DFT results

Q: What does r2SCAN molecular dynamics give for the recoil ejection of P from the surface of uncovered InP(110) substrate (kick 25° from the outward normal at a random open azimuth to the P atom, which has 3 P-In bonds to the surface and lies 0.01 Å below the highest atom, 1.47 nm² cell at 0 K, one trajectory after a recoil of 7.278 eV)?
A: The kinetic energy of the P along the normal (at 109.46 fs) is 0.26 eV.